At the r²SCAN+rVV10 level, monoclinic Cu1 Rb1 Se3 Te1 (P2_1/m, No. 11) shows a mean atoms-in-molecules (AIM) basin volume for Rb of 27.8 Å3, a mean atoms-in-molecules (AIM) basin volume for Cu of 13.9 Å3, a mean atoms-in-molecules (AIM) basin volume for Te of 22.3 Å3 and a mean atoms-in-molecules (AIM) basin volume for Se of 33.4 Å3.
According to DFT-r2SCAN, rhombohedral LaRuRh2Ga4 intermetallic (R-3m, No. 166) has a mean atoms-in-molecules (AIM) basin volume for La of 23.5 Å3, a mean atoms-in-molecules (AIM) basin volume for Ru of 16.1 Å3, a mean atoms-in-molecules (AIM) basin volume for Rh of 20.1 Å3 and a mean atoms-in-molecules (AIM) basin volume for Ga of 14.6 Å3.
According to DFT-r2SCAN, BaRh6Sb4 (P-6m2) has a mean atoms-in-molecules (AIM) basin volume for Ba of 22.8 Å3, a mean atoms-in-molecules (AIM) basin volume for Rh of 18.2 Å3 and a mean atoms-in-molecules (AIM) basin volume for Sb of 18.9 Å3.
At the r²SCAN+rVV10 level, monoclinic rubidium potassium indium bromide (RbK2In3Br6) (C2/m, No. 12) shows a mean atoms-in-molecules (AIM) basin volume for Rb of 28.9 Å3, a mean atoms-in-molecules (AIM) basin volume for K of 21.9 Å3, a mean atoms-in-molecules (AIM) basin volume for In of 32.7 Å3 and a mean atoms-in-molecules (AIM) basin volume for Br of 43.9 Å3.
According to r²SCAN+rVV10, C22H12MnO8 (P-1) has a mean atoms-in-molecules (AIM) basin volume for Mn of 9.8 Å3, a mean atoms-in-molecules (AIM) basin volume for H of 5.5 Å3, a mean atoms-in-molecules (AIM) basin volume for C of 9.5 Å3 and a mean atoms-in-molecules (AIM) basin volume for O of 15.3 Å3.
At the DFT-r2SCAN level, PdPtBi (C2/m) shows a mean atoms-in-molecules (AIM) basin volume for Pd of 17.8 Å3, a mean atoms-in-molecules (AIM) basin volume for Pt of 19.4 Å3 and a mean atoms-in-molecules (AIM) basin volume for Bi of 23.9 Å3.
According to DFT-r2SCAN, monoclinic C1 O1 Zr2 (C2/c, No. 15) has a mean atoms-in-molecules (AIM) basin volume for Zr of 12.2 Å3, a mean atoms-in-molecules (AIM) basin volume for C of 14.1 Å3 and a mean atoms-in-molecules (AIM) basin volume for O of 12.1 Å3.
According to DFT-r2SCAN, hexagonal Hf5NiSn3 intermetallic (P6_3/mcm, No. 193) has a mean atoms-in-molecules (AIM) basin volume for Hf of 16.2 Å3, a mean atoms-in-molecules (AIM) basin volume for Ni of 18.0 Å3 and a mean atoms-in-molecules (AIM) basin volume for Sn of 27.8 Å3.